1. Si: silicon with 1 C added and 3 Si removed, in charge state −2, structure eca23d: r2SCAN energy relative to the starting structure -0.59 eV